First-principles data

With r²SCAN, we obtain for TaNiGa in Pnma, orthorhombic a magnetic moment per atom of 0.00 μ_B/atom. With HSE, we obtain for NaTlV2O4(PO4)2 in P-1 a magnetic moment per atom of 0.00 μ_B/atom. With HSE, we obtain for AgIrS2 in R-3m, rhombohedral a magnetic moment per atom of 0.00 μ_B/atom. Calculations on CsY3Ru8Ge4Si2As2 in P4mm, tetragonal with r²SCAN yield a magnetic moment per atom of 0.00 μ_B/atom. With r²SCAN, we obtain for CaYPt in Pnma, orthorhombic a magnetic moment per atom of 0.00 μ_B/atom. Calculations on BaPbS2 in R-3m, rhombohedral with r²SCAN+rVV10 yield a magnetic moment per atom of 0.00 μ_B/atom. With r²SCAN, we obtain for KNa2CaPd6B2 in P6/mmm, hexagonal a magnetic moment per atom of 0.00 μ_B/atom. Calculations on V6SiC4 in Cmcm, orthorhombic with r²SCAN yield a magnetic moment per atom of 0.00 μ_B/atom. Calculations on Ca2Zr4C3O3 in P21/m, monoclinic with r²SCAN yield a magnetic moment per atom of 0.00 μ_B/atom. With r²SCAN, we obtain for Be2Sc2Al4O11 in C2/c a magnetic moment per atom of 0.00 μ_B/atom. With r²SCAN+rVV10, we obtain for RbH (rubidium hydride) in Pm-3m, cubic a magnetic moment per atom of 0.00 μ_B/atom. Calculations on BaYSbS in P4/nmm, tetragonal with r²SCAN+rVV10 yield a magnetic moment per atom of 0.00 μ_B/atom. Calculations on Re3TcC2 in P63/mmc, hexagonal with r²SCAN yield a magnetic moment per atom of 0.00 μ_B/atom. Calculations on Na3Pt in P63/mmc, hexagonal with r²SCAN+rVV10 yield a magnetic moment per atom of 0.00 μ_B/atom. Calculations on LiZn2BO4 in Pc, monoclinic with r²SCAN yield a magnetic moment per atom of 0.00 μ_B/atom. With r²SCAN, we obtain for LuNi in I41/amd a magnetic moment per atom of 0.00 μ_B/atom. With r²SCAN, we obtain for WSeS (tungsten sulfide selenide) in Cm, monoclinic a magnetic moment per atom of 0.00 μ_B/atom. Calculations on Sc8HfB12N2F in R3m, rhombohedral with r²SCAN (remark: the magnetic order is undecided) yield a magnetic moment per atom of 0.04 μ_B/atom. With r²SCAN, we obtain for Si24O48(O2) in R3m, rhombohedral (remark: the magnetic order is undecided) a magnetic moment per atom of 0.01 μ_B/atom. Calculations on KBaTi4Si8O24 in C2/m with r²SCAN (remark: the magnetic order is undecided) yield a magnetic moment per atom of 0.08 μ_B/atom. With r²SCAN, we obtain for HfGa in Cmcm, orthorhombic a magnetic moment per atom of 0.00 μ_B/atom. With r²SCAN+rVV10, we obtain for Li2NiZnAs2 in P-4m2, tetragonal a magnetic moment per atom of 0.00 μ_B/atom. With r²SCAN, we obtain for Rb4KCuO3 in Immm, orthorhombic a magnetic moment per atom of 0.00 μ_B/atom. Calculations on NaSn2I5 in Cmcm, orthorhombic with r²SCAN yield a magnetic moment per atom of 0.00 μ_B/atom. With r²SCAN, we obtain for Sr2PbSnTe4 in R-3m a magnetic moment per atom of 0.00 μ_B/atom. With r²SCAN, we obtain for Ir16ZnAl15 in Fm-3m a magnetic moment per atom of 0.00 μ_B/atom. With r²SCAN, we obtain for V3Pt4 in I4/mmm, tetragonal a magnetic moment per atom of 0.00 μ_B/atom. With r²SCAN, we obtain for Li23Zr12N23 in P1 a magnetic moment per atom of 0.00 μ_B/atom. With r²SCAN, we obtain for BaBr2F8 in I-4 a magnetic moment per atom of 0.00 μ_B/atom. Calculations on La2SnO in Pnma with r²SCAN yield a magnetic moment per atom of 0.00 μ_B/atom. Calculations on Ru7Nb9O32 in Fmm2 with r²SCAN yield a magnetic moment per atom of 0.10 μ_B/atom. With r²SCAN+rVV10, we obtain for Li7BiGa4O12 in Pmn21, orthorhombic a magnetic moment per atom of 0.00 μ_B/atom.